Computed values

## OH-terminated amorphous SiO2 (4.1 OH nm⁻²), reaction C7H5O2* + H* → PhCOOH at a full inhibitor layer of benzoic acid (bound by PhCOOH + OH* → C7H5O2* + H2O; 3.4 per nm²), slab cell with a surface area of 1.45 nm²
r2SCAN+rVV10 results
remark: one patch of a glass that a learned potential made; the slab has a lower form
length of the new O-Si bond in the product: 1.65 Å